Simulation summary

According to PBE, a neutral Mo vacancy (V_Mo) (site 4 of 5) in TaWMo5P7 (P3m1, no. 156) (42-atom cell) has a mean outward shift of the defect site's first shell of neighbours of -0.072 Å and a largest shift of a host atom of 0.076 Å.

At the r²SCAN level, Mn6SnBi (P-6m2, no. 187) shows a density of states within about 0.4 eV of the Fermi level of 0.927 states/eV per atom, a spin polarisation near the Fermi level of -17.52 % and a largest spin moment on one atom of 3.199 μB.

At the PBE level, InAlO3 (R3m) (remark: doubtful) shows a hole mass (harmonic mean over directions) of 1.536 m_e.

According to MACE-MPA-0 (machine-learned potential), an In substitutional on Sn (In_Sn) in Si3Ge2Sn (P3m1, no. 156) (1 in 4) has a substitution energy of 0.34 eV.

At the PBEsol level, the (100) face of TaAs (I41md, no. 109) (6.9 Å film) shows a work function of 4.86 eV.

According to PBEsol, the (100) face of RuIrNiSi6 (Imm2, no. 44) (3.9 Å film) has a surface energy of 1.52 J/m2.

According to LDA, a sheet of PbAs2Se2Te2 (R-3m) (2 layers) has an electron effective mass of 0.08 m_e.

At the PBE+D3(BJ) level, a neutral Te vacancy (Vac_Te) (next to 2 Ga and 1 V) in GaVTe4 (P2/m, no. 10) (24-atom cell) shows a density of states within about 0.4 eV of the Fermi level of 0.557 states/eV per atom, a spin polarisation near the Fermi level of -4.17 %, a net spin moment of the cell of 0.176 μB and a largest spin moment on one atom of 1.225 μB.

At the SevenNet-l3i5 (machine-learned potential) level, Ba2SnTiO6 (P4mm, no. 99) shows a formation energy of -2.65 eV/atom.

According to PBE, the (010) surface of In5GaAs6 (Cm) (13.0 Å film) has a surface energy of 0.46 J/m2.

At the MACE-MPA-0 (machine-learned potential) level, a N substitutional on O (N_O) (4-fold site) in ordered Hg0.5Zn0.5O (P3m1, no. 156) (1 in 18) shows a substitution energy of 3.64 eV.

According to PET-OMat-S (machine-learned potential), the (10-10) face of B8 MgTe (7.3 Å film) has a surface energy of 0.35 J/m2.

According to optB86b-vdW, Rb3Bi (P63/mmc, no. 194) (remark: doubtful) has a density of states within about 0.2 eV of the Fermi level of 0.092 states/eV per atom.

According to PBE+D3(BJ), a Br substitutional on Se (Br_Se) (site 5 of 6) in HfZrTiSe6 (P3m1, no. 156) (16.7% Br) has a density of states within about 0.4 eV of the Fermi level of 0.347 states/eV per atom.

At the PBE level, an atomically thin sheet of HfSeTe shows a lattice constant a of 3.856 Å, a mean distance to the nearest neighbour of 2.752 Å, a height between the outermost atoms of 3.352 Å and a mean distance from Se to its 3 nearest neighbours of 2.675 Å.

At the PBE level, the (001) face of rocksalt ScN (11.3 Å film) shows a surface energy of 1.18 J/m2.